First-principles data

monoclinic KNaTi2O5 (Cm) by hybrid DFT (HSE06) => calculated band gap Eg 5.11 eV